Calculated properties

We ran r2SCAN+rVV10 on the band of the wag of CH2 bonded to C and Si (one mode per cell) at the reacting site after the step O-H* + O-Si(nPr)Cl2* → (O)2Si(nPr)Cl* + HCl (earlier: Si(nPr)Cl3 binds at O-H and loses Cl as HCl) on SiO2 (amorphous, surface OH: 4.1 nm⁻²) (A_cell = 1.5 nm²) (remark: not checked against measurements; one small patch, and a learned potential made the glass; the product may have lower forms) and found that its IR band intensity per simulation cell (electric field along the surface normal) is 9.6 km/mol.